Calculated properties

Calculations on antipolar ZrO2 (orthorhombic, Pbca, No. 61) with cation-site occupancies of 6.25% La and 6.25% Al and a compensating O-site vacancy fraction of 3.12% (zero external stress, random alloy modelled by one Zr28La2Al2O62 SQS) with HSE06 on r²SCAN+rVV10 geometries (remark: not checked against measurements; the polar phase is strongly distorted) yield an E − E_Pca2_1 of 4.5 meV per formula unit.

With ωB97X-D3(BJ), we obtain for gaseous NH3⁺ (doublet, cation of: ammonia) a harm. freq. (mode 1/6, ascending) of 870 cm^-1, a harm. freq. (mode 2/6, ascending) of 1536 cm^-1, a harm. freq. (mode 3/6, ascending) of 1536 cm^-1, a harm. freq. (mode 4/6, ascending) of 3369 cm^-1, a harm. freq. (mode 5/6, ascending) of 3541 cm^-1 and a harm. freq. (mode 6/6, ascending) of 3541 cm^-1.

Calculations on gaseous ZrBr3⁻ (triplet, anion of: zirconium tribromide) with ωB97X-D3(BJ) (remark: a ground state's spin is unsure) yield a vibrational zero-point energy of 0.049 eV.

Calculations on a Si atom (bonded to 4 C at 1.85 to 1.88 Å; 1.8 Å from the defect's centre; 1.4 Å into the 4H-SiC from the interface at the C face (000-1) of 4H-SiC) at a C dangling bond (backed by three Si) (charge 0; spin moment 1 μB; 1.0 Å into the 4H-SiC from the interface at the C face (000-1) of 4H-SiC) in a stack of SiO2 on the polar planes of SiC (4H polytype, model 2) with r²SCAN ΔSCF on HSE06 geometries (remark: atoms' shifts narrowly missed their lab check; one small model of the interface; the mean of any spin-split line; the frozen core made Si's shifts 12% too large in test molecules) yield a Si 2p BE shift (reference: mean peak position inside defect-free 4H-SiC) of 0.08 eV.

Calculations on the gas-phase reaction VOCl3 + HF → VOFCl2 + HCl with ωB97M-V//PBE0-D3(BJ) in PySCF (remark: not checked against measurements) yield a heat of reaction at 298 K (ΔH, negative if exothermic) of -12.2 kJ/mol.

Calculations on Si on Ga's site next to a vacancy of N in wurtzite GaN (P63mc) (net spin 1 μB at charge +1 and 0 μB at charge 0) with DD-r²SCAN (remark: the pair isn't bound at some charges; such values missed their lab check) yield a vertical optical ionization energy, electron to the conduction band, initial charge state 0 of 1.55 eV and an E_em for hole capture at q = 0 (vertical, if radiative) of 2.14 eV.

With r²SCAN + Landauer transport, we obtain for interstitial F at the Σ3 (112)[1-10] symmetric tilt grain boundary in CsCl-type RuAl (areal solute density 2.29 atoms/nm²) (remark: this method missed its lab check on pure metals' clean boundaries; may not be converged) a solute-induced increase in specific grain boundary resistance of 0.304 fΩ m², an area-specific resistance of 0.959 fΩ m², an average electron reflection coefficient of 56.7 % and a specific Landauer conductance (per unit area) of 0.5916 ×10¹⁵ S/m².

Calculations on gaseous YCl2Br (name: bromodichloroyttrium) with ωB97X-D3(BJ) yield a harm. freq. (mode 1/6, ascending) of 44 cm^-1, a harm. freq. (mode 2/6, ascending) of 64 cm^-1, a harm. freq. (mode 3/6, ascending) of 78 cm^-1, a harm. freq. (mode 4/6, ascending) of 264 cm^-1, a harm. freq. (mode 5/6, ascending) of 373 cm^-1 and a harm. freq. (mode 6/6, ascending) of 397 cm^-1.